Simulation summary

| compound | space group | method | density of states at the Fermi level [per eV per atom] |
|---|---|---|---|
| monoclinic Al5Ga6Mg | C2/m | r2SCAN | 0.36 |
| monoclinic La4GeTeS2 | P2/m | r2SCAN+rVV10 | 0.39 |
| triclinic Fe2N | P-1 | r2SCAN | 0.47 |
| orthorhombic FeCr5Nb6 | Immm | r2SCAN | 0.73 |
| rhombohedral USc3Na4S8 | R-3m | r2SCAN | 0.088 |
| monoclinic GaAu11Y | C2/m | r2SCAN | 0.32 |
| Hf5Zr | P-62m | r2SCAN | 0.65 |
| tetragonal Ni3NbCa2As4 | P-4m2 | r2SCAN | 0.50 |
| Mg2NiIn3 | Cmcm | r2SCAN | 0.23 |
| tetragonal PtCo2Hf5 | I4/mcm | r2SCAN | 1.11 |
| triclinic Cu7RhNi4 | P-1 | r2SCAN | 0.69 |
| tetragonal AlCu2Y5 | I4/mcm | r2SCAN | 1.16 |
| tetragonal Ni2ScAs2 | P4/nmm | r2SCAN | 0.57 |
| Ta3Nb2Ir | Cmmm | r2SCAN | 0.48 |
| SrRhCuIn | R3m | r2SCAN | 0.54 |
| Pr2Pd2In | P4/mbm | r2SCAN | 0.58 |
| orthorhombic Zn7MgBa3 | Cmcm | r2SCAN | 0.80 |
| orthorhombic In5AuRh6 | Cmmm | r2SCAN | 0.19 |
| Y2Pd4InGa3 | P-4m2 | r2SCAN | 0.56 |
| rhombohedral UAs | R-3m | r2SCAN | 0.57 |
| hexagonal RhNiLa | P-6m2 | r2SCAN | 0.20 |
| cubic AgSi23 | Pm-3n | r2SCAN | 0.11 |
| Ca3Pd8Pt | R-3m | r2SCAN | 0.68 |
| orthorhombic AlZnTa | Amm2 | r2SCAN | 0.18 |
| monoclinic ZnCo2FeC | C2/m | r2SCAN | 0.33 |
| orthorhombic CdEu2P2 | Cmc21 | r2SCAN+rVV10 | 0.12 |
| trigonal GaLaSi | P3m1 | r2SCAN | 0.24 |
| tetragonal Sn2La4N | I4/mmm | r2SCAN | 0.67 |
| Ti12Al3Sb | Pmmm | r2SCAN | 0.95 |
| tetragonal Cu9CaGe4 | I4/mcm | r2SCAN | 0.19 |
| tetragonal ZnPdCaSi2 | I-4m2 | r2SCAN | 0.27 |
| SrAu2InGa | P4/nmm | r2SCAN | 0.42 |